Computed values

MoIrRu3Ni3 in No. 115, same cell size and shape as MoIrCo3Ni3 by v2-sregTM → density of electronic states g(E) within roughly 0.2 eV on either side of the Fermi level 0.969 states/eV per atom
MnFe in P4/mmm by LDA (remark: doubtful) → density of electronic states g(E) within roughly 0.2 eV on either side of the Fermi level 1.513 states/eV per atom, mean carrier speed at the Fermi energy 3.232 10⁵ m/s
PdCu2Al3 in No. 123, (001) in-plane biaxial strain of -0.8% by r2SCAN-L → density of electronic states g(E) within roughly 0.2 eV on either side of the Fermi level 0.233 states/eV per atom, avg. in-plane stress (+ = tension) -0.669 GPa
PbHg2Te3 in No. 164 by TM → density of electronic states g(E) within roughly 0.2 eV on either side of the Fermi level 0.310 states/eV per atom
Pt2ZnGe2 in No. 164 by HSE06 → density of electronic states g(E) within roughly 0.2 eV on either side of the Fermi level 0.247 states/eV per atom, VRH shear modulus G 36.67 GPa, VRH Young's modulus 100.9 GPa, C11 158.7 GPa, C12 99.91 GPa, C13 129.8 GPa
Nb3B4 in No. 71, uniaxial strain ε = +1.2% along [100] by r2SCAN → density of electronic states g(E) within roughly 0.2 eV on either side of the Fermi level 0.276 states/eV per atom, strain energy Es 2.317 meV atom⁻¹, uniaxial tensile stress (negative in compression) 5.956 GPa
Zr6MnSn2 in No. 189, under 6 GPa by HSE06 → density of electronic states g(E) within roughly 0.2 eV on either side of the Fermi level 0.826 states/eV per atom
Mn2PbAl in No. 123 by HSE06 → density of electronic states g(E) within roughly 0.2 eV on either side of the Fermi level 0.492 states/eV per atom, spin polarization around the Fermi energy -43.76 %
Ti3Ni2Cu in P-3m1 by PBEsol → density of electronic states g(E) within roughly 0.2 eV on either side of the Fermi level 1.296 states/eV per atom
Fe3Sn2 in No. 166, under 1.5 GPa by r2SCAN → density of electronic states g(E) within roughly 0.2 eV on either side of the Fermi level 0.473 states/eV per atom, spin polarization around the Fermi energy -17.47 %, maximum local spin moment 2.445 Bohr magnetons [measured: Fe3Sn2 (rhombohedral, R-3m) at ambient pressure: ordered moment 2.02 μB (for Fe, 4.2 K)]
Y3Tl in No. 221, (111) in-plane biaxial strain of -1.5% by OFR2 → density of electronic states g(E) within roughly 0.2 eV on either side of the Fermi level 1.452 states/eV per atom, mean carrier speed at the Fermi energy 2.260 10⁵ m/s, strain energy Es 4.354 meV atom⁻¹, avg. in-plane stress (+ = tension) -1.632 GPa
ZrNi2Si2 in No. 139 by MS1 → density of electronic states g(E) within roughly 0.2 eV on either side of the Fermi level 0.540 states/eV per atom
RuCuAl4 in No. 123, (001) in-plane biaxial strain of +2.25% by WC → density of electronic states g(E) within roughly 0.2 eV on either side of the Fermi level 0.446 states/eV per atom
Au6CdAs in Pmm2 by PBEsol → density of electronic states g(E) within roughly 0.2 eV on either side of the Fermi level 0.279 states/eV per atom
AsBi3Se2Te4 in No. 44 by HSE06 → density of electronic states g(E) within roughly 0.2 eV on either side of the Fermi level 0.428 states/eV per atom
α-NbPt3, (100) in-plane biaxial strain of +1%, no out-of-plane cell relaxation by r2SCAN → density of electronic states g(E) within roughly 0.2 eV on either side of the Fermi level 0.566 states/eV per atom, strain energy Es 5.851 meV atom⁻¹, avg. in-plane stress (+ = tension) 5.904 GPa
ScPt5Sb in No. 123, uniaxial strain ε = +1.2% along [100] by HSE06 → density of electronic states g(E) within roughly 0.2 eV on either side of the Fermi level 0.090 states/eV per atom, strain energy Es 1.188 meV atom⁻¹, uniaxial tensile stress (negative in compression) 1.991 GPa
CdAsP in C2 by PBEsol → density of electronic states g(E) within roughly 0.2 eV on either side of the Fermi level 0.308 states/eV per atom
AuCd2SnBi in P3m1 by PBEsol → density of electronic states g(E) within roughly 0.2 eV on either side of the Fermi level 0.469 states/eV per atom
WRh2Al in No. 123 by SCAN → density of electronic states g(E) within roughly 0.2 eV on either side of the Fermi level 0.241 states/eV per atom, mean carrier speed at the Fermi energy 7.420 10⁵ m/s
bcc Ag, uniaxial strain ε = +2.4% along [001] by SCC-DFTB (tight binding) → density of electronic states g(E) within roughly 0.2 eV on either side of the Fermi level 0.348 states/eV per atom, mean carrier speed at the Fermi energy 11.53 10⁵ m/s, strain energy Es -1.735 meV atom⁻¹, uniaxial tensile stress (negative in compression) -0.571 GPa
CoFeAs in No. 129 by r2SCAN-L → density of electronic states g(E) within roughly 0.2 eV on either side of the Fermi level 0.628 states/eV per atom, spin polarization around the Fermi energy -54.37 %, maximum local spin moment 2.287 Bohr magnetons
Hf2CoN2 in No. 139 by PBEsol → density of electronic states g(E) within roughly 0.2 eV on either side of the Fermi level 0.363 states/eV per atom, spin polarization around the Fermi energy -14.99 %
WNb2 in No. 2 by LDA → density of electronic states g(E) within roughly 0.2 eV on either side of the Fermi level 0.961 states/eV per atom
Ta2Co7 in No. 12, same cell size and shape as Hf2Co7 by r2SCAN+rVV10 → density of electronic states g(E) within roughly 0.2 eV on either side of the Fermi level 0.948 states/eV per atom, spin polarization around the Fermi energy -44.10 %, maximum local spin moment 1.810 Bohr magnetons
TaNbS4 in P2/m by v2-sregTM → density of electronic states g(E) within roughly 0.2 eV on either side of the Fermi level 0.551 states/eV per atom
Pb2MgZnTe4 in No. 47 by OFR2 → density of electronic states g(E) within roughly 0.2 eV on either side of the Fermi level 0.217 states/eV per atom
Sn2InN in No. 160 by r2SCAN → density of electronic states g(E) within roughly 0.2 eV on either side of the Fermi level 0.339 states/eV per atom, mean carrier speed at the Fermi energy 8.746 10⁵ m/s
L12 PdCu3 in Pm-3m by PBEsol → density of electronic states g(E) within roughly 0.2 eV on either side of the Fermi level 0.386 states/eV per atom, mean carrier speed at the Fermi energy 6.897 10⁵ m/s, VRH shear modulus G 57.58 GPa, VRH Young's modulus 156.0 GPa, C11 219.0 GPa, C12 158.3 GPa
SnVMoS6 in No. 156, under 1 GPa by rev-vdW-DF2 → density of electronic states g(E) within roughly 0.2 eV on either side of the Fermi level 0.327 states/eV per atom, spin polarization around the Fermi energy 33.57 %, maximum local spin moment 1.043 Bohr magnetons
C15 TiCr2, under 8 GPa by optB88-vdW → density of electronic states g(E) within roughly 0.2 eV on either side of the Fermi level 0.563 states/eV per atom
D022 NbAl3 in No. 139 by HSEsol → density of electronic states g(E) within roughly 0.2 eV on either side of the Fermi level 0.073 states/eV per atom